Simulation summary

Task: estimate the PBEsol result for the (110) surface of BeZnO2 (space group I-42d) (6.0 Å film).
Answer: CBM depth below vacuum 3.58 eV

Task: estimate the PBE0@PBE result for the (010) monoclinic ZnCd2MgTe4 surface (space group Cm, #8) (6.9 Å film).
Answer: CBM depth below vacuum 3.14 eV

Task: estimate the r2SCAN+rVV10 result for the (0001) trigonal SnO2 surface (space group P3_221, #154) (10.6 Å film).
Answer: CBM depth below vacuum 5.71 eV
As measured, SnO2 (P42/mnm) has an electron affinity of 4.8 eV.

Q: What does LDA give for a 2D form of monoclinic PdPtSe2S2 (space group Pc, #7) (1 layer) (remark: doubtful)?
A: The CBM depth below vacuum is 4.60 eV.

Q: What does PBE give for the (11-20) rhombohedral CdPbTe2 surface (space group R-3m, #166) (6.6 Å film)?
A: The CBM depth below vacuum is 4.40 eV.

Q: What does r2SCAN give for substitutional hafnium on the zirconium site (next to 4 S and 4 Se) in a sheet of ZrSeS2 (1 in 8) (remark: doubtful)?
A: The CBM depth below vacuum is 4.72 eV.

Task: estimate the rev-vdW-DF2 result for a 2D form of orthorhombic MgSnO2 (space group Aem2, #39) (3 layers).
Answer: CBM depth below vacuum 3.83 eV

Task: estimate the PBEsol result for the (10-10) ZnO surface (11.2 Å film).
Answer: CBM depth below vacuum 4.98 eV
When the (10-10) surface of ZnO (P63mc) is measured, the electron affinity is 4.6 eV (single crystal, (10-10) face, sputtered and annealed, extrapolated to time zero after annealing, ARUPS).

Task: estimate the PBE+D4 result for a 2D form of rhombohedral Bi2Se3 (space group R-3m, #166) (3 layers).
Answer: CBM depth below vacuum 5.11 eV

Q: What does PBEsol give for the (11-20) surface of GaAl2P3 (space group P3m1) (3.9 Å film)?
A: The CBM depth below vacuum is 3.86 eV.

Task: estimate the LDA result for the (11-20) trigonal AlIn2NP2 surface (space group P3m1, #156) (3.8 Å film).
Answer: CBM depth below vacuum 4.02 eV

Q: What does HSE06 give for a (110) film of AlP (about 8 Å thick, with N for the outermost P)?
A: The CBM depth below vacuum is 4.11 eV.

Task: estimate the LDA result for a 2D form of orthorhombic PdS2 (space group Pbca, #61) (2 layers).
Answer: CBM depth below vacuum 4.80 eV

Q: What does HSE06@PBE give for the (11-20) rhombohedral HgCdS2 surface (space group R3m, #160) (6.2 Å film)?
A: The CBM depth below vacuum is 4.14 eV.

Q: What does optB88-vdW give for the (0001) ilmenite-type NbLiO3 surface (9.5 Å film)?
A: The CBM depth below vacuum is 3.09 eV.
Experiment gives NbLiO3 (R3c) an electron affinity of 1.5 eV.

Task: estimate the PBE+D3(BJ) result for a sheet of InTe (space group P63/mmc) (2 layers).
Answer: CBM depth below vacuum 4.10 eV